* amorphous Al$_2$O$_3$ with 7.2×10¹⁴ OH/cm², reaction [C4H12NSi]* + Mo(MeCp)(CO)2(NO) → [C4H12NSi]Mo(MeCp)(CO)(NO)* + CO (Mo(MeCp)(CO)2(NO) = dicarbonyl(methylcyclopentadienyl)(nitrosyl)molybdenum) at a full inhibitor layer of bis(dimethylamino)dimethylsilane (bound by SiMe2(NMe2)2 + H* → SiC4H12N* + C2H7N; 1.8 per nm²), in-plane cell area 1.11 nm², pressure of the gas 10 Pa: transition-state theory on rev-vdW-DF2//r2SCAN+rVV10 (remark: not checked against measurements; an unconfirmed saddle; one patch of a glass that a learned potential made; the slab has a lower form; with estimated vibrations) Arrhenius parameter E$_a$ for the rate constant from the adsorbed state at 250 °C 1.94 eV, log10 of the first-order rate constant for reaction of the adsorbed species, in s⁻¹, at 250 °C -7.4, base-10 logarithm of the reverse rate coefficient in s⁻¹ at 250 °C 6.1, log10 γ (γ = reaction probability per collision) at 250 °C -21.2
* clean (0001) surface of ruthenium, reaction Ru(tmm)(CO)3 → C7H5O3Ru* + H* (by C-H scission; Ru(tmm)(CO)3 = tricarbonyl(trimethylenemethane)ruthenium) at a full inhibitor layer of bis(dimethylamino)dimethylsilane (bound by SiMe2(NMe2)2 → SiC6H17N2* + ½ H2; 1.9 per nm²), in-plane cell area 1.57 nm², pressure of the gas 10 Pa: transition-state theory on r2SCAN+rVV10 (remark: not checked against measurements; an unconfirmed saddle; the inhibitors move aside, over an unknown barrier; with estimated vibrations) Arrhenius parameter E$_a$ for the rate constant from the adsorbed state at 250 °C 0.68 eV, log10 of the first-order pre-exponential factor for reaction of the adsorbed species in s⁻¹ at 250 °C 12.5, log10 of the first-order rate constant for reaction of the adsorbed species, in s⁻¹, at 250 °C 5.9, base-10 logarithm of the reverse rate coefficient in s⁻¹ at 250 °C 5.9, log10 γ (γ = reaction probability per collision) at 250 °C -7.9
* a-Si$_3$N$_4$ with 4.3 NH$_2$/nm² and 4.3 NH/nm², reaction C3H7Cl2Si* + H2O → C3H8Cl2OSi + H* at a full inhibitor layer of trichloro(propyl)silane (bound by Si(nPr)Cl3 + H* → SiC3H7Cl2* + HCl; 2.6 per nm²), in-plane cell area 1.16 nm², pressure of the gas 10 Pa: transition-state theory on r2SCAN+rVV10 (remark: this method missed its lab check on layers' densities and losses; a higher saddle may lie on the way; its edge-sharing tetrahedra may be unusually reactive; one patch of a glass that a learned potential made; the slab has a lower form) Arrhenius parameter E$_a$ for the rate constant from the adsorbed state at 250 °C 1.03 eV, log10 of the first-order pre-exponential factor for reaction of the adsorbed species in s⁻¹ at 250 °C 11.2, log10 of the first-order rate constant for reaction of the adsorbed species, in s⁻¹, at 250 °C 1.2, base-10 logarithm of the reverse rate coefficient in s⁻¹ at 250 °C -1.3, log10 γ (γ = reaction probability per collision) at 250 °C -11.2
* amorphous SiO$_2$ with 4.1×10¹⁴ OH/cm², reaction O-H* + SiMe3(NMe2) → O-SiMe3* + HNMe2 (SiMe3(NMe2) = (dimethylamino)trimethylsilane), in-plane cell area 1.45 nm², pressure of the gas 10 Pa: transition-state theory on rev-vdW-DF2//r2SCAN+rVV10 (remark: this method missed its lab check on sticking probabilities; one patch of a glass that a learned potential made; the saddle may be that of another motion; the slab has a lower form) Arrhenius parameter E$_a$ for the rate constant from the adsorbed state at 250 °C 0.71 eV, log10 of the first-order rate constant for reaction of the adsorbed species, in s⁻¹, at 250 °C 4.5, base-10 logarithm of the reverse rate coefficient in s⁻¹ at 250 °C 0.8, log10 γ (γ = reaction probability per collision) at 250 °C -4.5
* clean (111) surface of copper, reaction Ru(EtCp)2 → C14H17Ru* + H* (by C-H scission; Ru(EtCp)2 = bis(ethylcyclopentadienyl)ruthenium) at a full inhibitor layer of pyrrole (bound by pyrrole → C4H4N* + ½ H2; 4.0 per nm²), less one molecule per cell,, in-plane cell area 1.48 nm², pressure of the gas 10 Pa: transition-state theory on rev-vdW-DF2//r2SCAN+rVV10 (remark: not checked against measurements; with estimated vibrations) Arrhenius parameter E$_a$ for the rate constant from the adsorbed state at 250 °C 1.56 eV, log10 of the first-order rate constant for reaction of the adsorbed species, in s⁻¹, at 250 °C -1.1, base-10 logarithm of the reverse rate coefficient in s⁻¹ at 250 °C 10.5, log10 γ (γ = reaction probability per collision) at 250 °C -11.2
* hydroxylated m-ZrO$_2$($\bar{1}$11) with 4.5 × 10¹⁴ bridging OH/cm², reaction [C4H10O3P]H* + HfCl4 → [C4H10O3P]HfCl3* + HCl at a full inhibitor layer of butylphosphonic acid (bound by BuPO3H2 + OH* → PC4H10O3* + H2O; 4.5 per nm²), in-plane cell area 1.33 nm², pressure of the gas 10 Pa: transition-state theory on rev-vdW-DF2//r2SCAN+rVV10 (remark: not checked against measurements; an unconfirmed saddle; the reference layer relaxed to a lower form; with estimated vibrations) Arrhenius parameter E$_a$ for the rate constant from the adsorbed state at 250 °C 1.32 eV, log10 of the first-order rate constant for reaction of the adsorbed species, in s⁻¹, at 250 °C 0.4, log10 γ (γ = reaction probability per collision) at 250 °C -7.8
* clean (0001) surface of cobalt, reaction CoCp2 → Co(C5H5)* + C5H5* (CoCp2 = bis(cyclopentadienyl)cobalt), in-plane cell area 0.84 nm², pressure of the gas 10 Pa: transition-state theory on rev-vdW-DF2//r2SCAN+rVV10 (remark: this method missed its lab check on sticking probabilities; crowded by its periodic images; from a constrained structure, not a true saddle; the adsorbed molecule has a nearly broken bond; with estimated vibrations) Arrhenius parameter E$_a$ for the rate constant from the adsorbed state at 250 °C 0.64 eV, log10 of the first-order rate constant for reaction of the adsorbed species, in s⁻¹, at 250 °C 6.8
* clean TiN (100) facet, reaction MoF6 → MoF5* + F* at a full inhibitor layer of bis(dimethylamino)dimethylsilane (bound by SiMe2(NMe2)2 → SiC4H12N* + C2H6N*; 1.1 per nm²), less one molecule per cell,, in-plane cell area 1.78 nm², pressure of the gas 10 Pa: transition-state theory on rev-vdW-DF2//r2SCAN+rVV10 (remark: not checked against measurements; a higher saddle may lie on the way; the rate leaves out the wait in a deeper state, so may be far too fast; with estimated vibrations) Arrhenius parameter E$_a$ for the rate constant from the adsorbed state at 400 °C 0.60 eV, log10 of the first-order rate constant for reaction of the adsorbed species, in s⁻¹, at 400 °C 8.7, base-10 logarithm of the reverse rate coefficient in s⁻¹ at 400 °C -4.0, log10 γ (γ = reaction probability per collision) at 400 °C 0.0
* clean (110) surface of molybdenum, reaction [C6H6N]* + Mo(NtBu)2(NMe2)2 → NMe2* + [C6H6N]Mo(NtBu)2(NMe2)* (Mo(NtBu)2(NMe2)2 = bis(tert-butylimido)bis(dimethylamido)molybdenum) at a full inhibitor layer of aniline (bound by aniline → C6H6N* + ½ H2; 2.6 per nm²), less one molecule per cell,, in-plane cell area 1.54 nm², pressure of the gas 10 Pa: transition-state theory on rev-vdW-DF2//r2SCAN+rVV10 (remark: not checked against measurements; an unconfirmed saddle; with estimated vibrations) Arrhenius parameter E$_a$ for the rate constant from the adsorbed state at 250 °C 0.13 eV, log10 of the first-order rate constant for reaction of the adsorbed species, in s⁻¹, at 250 °C 8.2, base-10 logarithm of the reverse rate coefficient in s⁻¹ at 250 °C 4.7, lg(r$_f$ / s⁻¹) per site, reverse reaction excluded, T = 250 °C 0.3
* clean (110) surface of tungsten, reaction [S]* + HfCp2Me2 → Me* + [S]Hf(C5H5)2Me* (HfCp2Me2 = bis(cyclopentadienyl)dimethylhafnium) at a full inhibitor layer of butanethiol (bound by BuSH → C4H9* + S* + ½ H2; 2.7 per nm²), in-plane cell area 1.48 nm², pressure of the gas 10 Pa: transition-state theory on optB88-vdW//r2SCAN+rVV10 (remark: not checked against measurements; from a constrained structure, not a true saddle; with estimated vibrations) Arrhenius parameter E$_a$ for the rate constant from the adsorbed state at 250 °C 1.17 eV, log10 of the first-order rate constant for reaction of the adsorbed species, in s⁻¹, at 250 °C -1.3, base-10 logarithm of the reverse rate coefficient in s⁻¹ at 250 °C 11.7, lg(r$_f$ / s⁻¹) per site, reverse reaction excluded, T = 250 °C -6.8
* amorphous WO3 with 4.1 OH per nm² (a model of tungsten's native oxide), reaction O-H* + MoO2Cl2 → O-MoO2Cl* + HCl at a full inhibitor layer of (dimethylamino)trimethylsilane (bound by SiMe3(NMe2) + H* → SiC3H9* + C2H7N; 2.7 per nm²), less one molecule per cell,, 1.46 nm² cell, gas at 10 Pa: transition-state theory on optB88-vdW//r2SCAN+rVV10 (remark: not checked against measurements; one patch of a glass that a learned potential made; with estimated vibrations) Arrhenius parameter E$_a$ for the rate constant from the adsorbed state at 400 °C 1.41 eV, log10 of the first-order rate constant for reaction of the adsorbed species, in s⁻¹, at 400 °C 2.7, base-10 logarithm of the reverse rate coefficient in s⁻¹ at 400 °C 9.5, log10 γ (γ = reaction probability per collision) at 400 °C -9.3
* amorphous TiO$_2$ with 4.1×10¹⁴ OH/cm², reaction O-H* + MoOF4 → O-MoOF3* + HF, in-plane cell area 1.46 nm², pressure of the gas 10 Pa: transition-state theory on HSE06-D3(BJ)//r2SCAN+rVV10 (remark: r2SCAN+rVV10 missed its lab check on sticking probabilities; one patch of a glass that a learned potential made) Arrhenius parameter E$_a$ for the rate constant from the adsorbed state at 250 °C 0.51 eV, log10 of the first-order rate constant for reaction of the adsorbed species, in s⁻¹, at 250 °C 7.8, base-10 logarithm of the reverse rate coefficient in s⁻¹ at 250 °C 10.6, log10 γ (γ = reaction probability per collision) at 250 °C 0.0
* amorphous HfO$_2$ with 6.7×10¹⁴ OH/cm², reaction O-H* + Ru(EtCp)2 → O-Ru(EtCp)* + EtCpH (Ru(EtCp)2 = bis(ethylcyclopentadienyl)ruthenium) at a full inhibitor layer of trimethoxy(propyl)silane (bound by Si(nPr)(OMe)3 + H* → SiC5H13O2* + CH4O; 2.5 per nm²), in-plane cell area 1.19 nm², pressure of the gas 10 Pa: transition-state theory on HSE06-D3(BJ)//r2SCAN+rVV10 (remark: not checked against measurements; from a constrained structure, not a true saddle; one patch of a glass that a learned potential made; with estimated vibrations) Arrhenius parameter E$_a$ for the rate constant from the adsorbed state at 250 °C 4.99 eV, log10 of the first-order rate constant for reaction of the adsorbed species, in s⁻¹, at 250 °C -35.6, log10 γ (γ = reaction probability per collision) at 250 °C -47.8
* amorphous Ta2O5 with 4.7 OH per nm², reaction O-[C3H9Si]* + MoCl5 → O-MoCl4* + [C3H9Si]Cl at a full inhibitor layer of (dimethylamino)trimethylsilane (bound by SiMe3(NMe2) + H* → SiC3H9* + C2H7N; 3.9 per nm²), 1.27 nm² cell, gas at 10 Pa: transition-state theory on rev-vdW-DF2//r2SCAN+rVV10 (remark: not checked against measurements; a higher saddle may lie on the way; an unconfirmed saddle; one patch of a glass that a learned potential made; other bonds change too; the slab has a lower form; with estimated vibrations) Arrhenius parameter E$_a$ for the rate constant from the adsorbed state at 400 °C 2.99 eV, log10 of the first-order rate constant for reaction of the adsorbed species, in s⁻¹, at 400 °C -9.6, base-10 logarithm of the reverse rate coefficient in s⁻¹ at 400 °C 6.8, log10 γ (γ = reaction probability per collision) at 400 °C -23.6
* a-Si$_2$N$_2$O (NH$_2$: 1.7 nm⁻², OH: 3.4 nm⁻², NH: 3.4 nm⁻²), reaction O-H* + SiHCl3 → O-SiHCl2* + HCl, in-plane cell area 1.18 nm², pressure of the gas 10 Pa: transition-state theory on r2SCAN+rVV10 (remark: this method missed its lab check on sticking probabilities; includes a surface proton's move; its edge-sharing tetrahedra may be unusually reactive; one patch of a glass that a learned potential made; the slab has a lower form) Arrhenius parameter E$_a$ for the rate constant from the adsorbed state at 250 °C 0.22 eV, log10 of the first-order pre-exponential factor for reaction of the adsorbed species in s⁻¹ at 250 °C 12.5, log10 of the first-order rate constant for reaction of the adsorbed species, in s⁻¹, at 250 °C 10.4
* amorphous InGaZnO$_4$ with 6.9×10¹⁴ OH/cm², reaction O-H* + Hf(NMe2)4 → O-Hf(NMe2)3* + HNMe2 (Hf(NMe2)4 = tetrakis(dimethylamido)hafnium) at a full inhibitor layer of butanethiol (bound by BuSH + OH* → C4H9S* + H2O; 5.2 per nm²), less one molecule per cell,, in-plane cell area 1.16 nm², pressure of the gas 10 Pa: transition-state theory on rev-vdW-DF2//r2SCAN+rVV10 (remark: not checked against measurements; a surface atom is drawn up, over an unknown barrier; an unconfirmed saddle; one patch of a glass that a learned potential made; the slab has a lower form; with estimated vibrations) Arrhenius parameter E$_a$ for the rate constant from the adsorbed state at 250 °C 1.43 eV, log10 of the first-order rate constant for reaction of the adsorbed species, in s⁻¹, at 250 °C -3.9, base-10 logarithm of the reverse rate coefficient in s⁻¹ at 250 °C 8.5, log10 γ (γ = reaction probability per collision) at 250 °C -19.3